rev-vdW-DF2 gives MoHCp adsorbed on Mo/N-terminated β-Mo2N(001) a shortest Mo_ads–Mo_surf distance of 2.62 Å, a nearest-neighbour C_ads–Mo_surf distance of 2.51 Å, a nearest-neighbour H_ads–Mo_surf distance of 1.85 Å, a d_max(Mo-C) within the adsorbate of 2.34 Å, a length of the longest C-C bond within the adsorbed species of 1.45 Å and a Mo–H bond distance in the adsorbate of 1.88 Å. rev-vdW-DF2 gives Mo(CH2CHCH2)Cp(CO)2 adsorbed on Mo(110) precovered with 11.4 H per nm² (1.75 nm² cell) (remark: an adsorbed state may be short-lived) a shortest Mo_ads–Mo_surf distance of 2.69 Å, a nearest-neighbour C_ads–Mo_surf distance of 2.06 Å, a nearest-neighbour H_ads–Mo_surf distance of 2.15 Å, a nearest-neighbour O_ads–Mo_surf distance of 2.05 Å, a d_max(Mo-C) within the adsorbate of 2.46 Å and a length of the longest C-C bond within the adsorbed species of 1.52 Å.